Computed values

* monoclinic Fe5 Ge1 Ni6 [C2/m]: r²SCAN average Ge-site bond length (12 nearest neighbors) 2.529 Å